cubic K$_{2}$Ba$_{2}$Te$_{3}$ (space group P2$_{1}$3) by r2SCAN+rVV10 => bulk modulus 26 GPa
orthorhombic Sn$_{2}$GeI$_{6}$ (space group Fddd) by hybrid DFT (HSE06) => computed band gap 2.3 eV
ThMn₇Ag₈F₄₈ (space group P1̄) by hybrid DFT (HSE06) => formation energy from the elements -2.1 eV per atom
monoclinic ordered Zn$_{2}$Ga$_{0.5}$Al$_{0.5}$AsSe$_{2}$ (space group Pm) by DFT (r2SCAN) => formation energy from the elements -0.7 eV per atom
BaLaSiO3N (space group P212121) by DFT (r2SCAN) => volume 15 Å³ per atom
monoclinic Ag$_{3}$In$_{2}$(PO$_{4}$)$_{3}$ (space group C2/c) by r2SCAN+rVV10 => net magnetic moment μ 0.0 μB per atom
cubic PaV$_{26}$ (space group Im$\bar{3}$m) by DFT (r2SCAN) (remark: the magnetic order is undecided) => net magnetic moment μ 0.0 μB per atom
LiCu3AlSbO6 (space group P312) by hybrid DFT (HSE06) => computed band gap 2.5 eV
Sn2SeS (space group P21/m), interstitial H by r2SCAN+rVV10, against HSE06's band edges => donor CTL below the CB minimum 0.28 eV, defect acceptor level above the valence band edge 0.66 eV, deepest defect level measured from the nearest band edge 0.28 eV, formation energy of H_i⁺ at the VBM 1.07 eV
orthorhombic CuAsTe (space group Pnma), (201)-oriented surface by r2SCAN+rVV10 (remark: perhaps lowered by a distortion) => E$_{surf}$ 0.5 J m⁻²
tetragonal MnRh$_{2}$ZnSb (space group P4/nmm), (001)-oriented surface by RPBE (remark: on (001), next to Mn and Sb) => dissociative chemisorption energy of O$_{2}$ with fragments on neighbouring sites at the RPBE level -2.95 eV
CaCu5-type YCo$_{5}$ by DFT (r2SCAN) => formation energy from the elements -0.1 eV per atom
monoclinic RbScAl$_{4}$CTeSe$_{5}$ (space group Cm) by DFT (r2SCAN) => formation energy from the elements -1.1 eV per atom
Ba3NTe (space group Cmcm), (010) surface by DFT (r2SCAN) => E$_{surf}$ 0.2 J m⁻²
orthorhombic NbNi$_{6}$IrPt$_{3}$ZnAl$_{8}$ (space group Imm2) by DFT (PBEsol) => volume 13 Å³ per atom
monoclinic Mg$_{6}$Ti$_{9}$N$_{16}$ (space group P2/m) by DFT (r2SCAN) => volume 10 Å³ per atom
cubic CsRbNaFeF$_{6}$ (space group F$\bar{4}$3m) by r2SCAN+U => bulk modulus 45 GPa
cubic MgTi$_{6}$TaN$_{8}$ (space group Fm$\bar{3}$m) by revTPSS => volume 10 Å³ per atom
hexagonal Mn$_{5}$Si$_{3}$ (space group P6$_{3}$/mcm), (0001)-oriented surface by DFT (r2SCAN) => E$_{vac}$ − E$_{F}$ 3.5 eV
trigonal Bi$_{2}$Mg$_{6}$O$_{9}$ (space group P$\bar{3}$) by DD-RSH-CAM with spin-orbit coupling => computed band gap 5.1 eV
monoclinic Co$_{2}$WN$_{3}$ (space group Cm) by DFT (r2SCAN) => maximum atomic magnetic moment μ$_{max}$ 2.04 μ_B, saturation magnetization 0.00 T, Fermi-level spin polarization magnitude 0.00 %, ferromagnetic stabilization energy relative to the lowest competing magnetic order -36 meV per magnetic atom
monoclinic RhOsSbTeS$_{2}$ (space group P2$_{1}$), (001)-oriented surface by r2SCAN+rVV10 => valence band maximum below the vacuum level 5.0 eV
tetragonal ordered Hg$_{0.6}$Cd$_{0.4}$BeTe$_{2}$ (space group I$\bar{4}$2d) by r2SCAN+rVV10 => volume 28 Å³ per atom
orthorhombic InBF$_{4}$ (space group Pnma) by r2SCAN+rVV10 => stabilisation energy of the self-trapped hole relative to the delocalised hole 1.84 eV, self-trapped hole (STH) level above E$_{v}$ 3.89 eV, hole polaron hopping barrier 0.69 eV